| Formula | Space group | System | Theory | Remark | Result | experimental value |
|---|---|---|---|---|---|---|
| Fe2Co9Ru | P-3m1 | - | DFT-r2SCAN | - | shear modulus 73 GPa; Young's modulus 196 GPa | - |
| hcp cobalt(101̄0) slab | P6₃/mmc | - | DFT-r2SCAN | - | surface energy 2.37 J/m2 | Co (β (HCP), P63/mmc): mean surface energy = 2.1 J/m² |
| Ti₁₀GaSb₆(101̄0) slab | P3̄1m | - | DFT-r2SCAN | - | work function 4.33 eV | - |
| copper aluminum ditelluride | Pna2₁ | - | derived from a search for surface states (r2SCAN+rVV10) | may differ on a face or cut of like energy | share of the crystal's semilocal gap that the face keeps 75 % | - |
| CaIr | P6₃/mmc | face: (1 0 0) | DFT-r2SCAN | - | surface energy of the lowest termination of (100) 0.55 J/m²; work function of the lowest termination of (100) 3.01 eV | - |
| LiBe2InTe4 | Pc | - | DFT-HSE06 | - | volume 27.0 Å³/atom | - |
| ZrSnO₄ | P2/c | - | r2SCAN, with faces that a learned potential relaxed and DFT didn't | - | formation energy of a 5 nm particle, from slabs that a learned potential relaxed and DFT didn't -2.610 eV per atom | - |
| La8Ni3CoO16 | P2/m | - | r2SCAN+U | the magnetic order is undecided | net moment 0.04 μB/atom | - |
| Ag₆Al₅Si₆BO₂₄ | P2 | - | DFT-HSE06 | - | calculated least direct gap 3.85 eV; calculated band gap with spin-orbit coupling 3.80 eV; density 3.05 g/cm³; energy above competing phases 39 meV/atom | - |
| Gd2S3-type scandium oxide | Pnma | - | derived from HSE06, and from the study of doping limits (r2SCAN, against HSE06's band edges) | - | span between the two doping limits 3.71 eV | - |
| HgAl₂S₄ | P4̄2c | - | an optimally tuned hybrid (PBE-based, with a spin-orbit correction) | - | calculated excess of the least direct gap over the band gap, by the optimally tuned hybrid 0.16 eV | - |
| MnAg₅In₂ | Pmm2 | - | DFT-r2SCAN | - | shear modulus 30 GPa; Young's modulus 81 GPa | - |
| NaCa₅Nb₆O₁₉ | P2₁ | - | DFT-r2SCAN | - | net moment 0.00 μB/atom | - |
| orthorhombic copper germanate | Pmma | - | r2SCAN+U | - | net moment 0.00 μB/atom | - |
| Al₂TeO₆ | P321 | - | DFT-r2SCAN | - | density 5.33 g/cm³; energy above competing phases 66 meV/atom; cohesive energy 5.26 eV/atom | - |
| α-copper pyroarsenate | - | - | r2SCAN+U | - | net moment 0.00 μB/atom | - |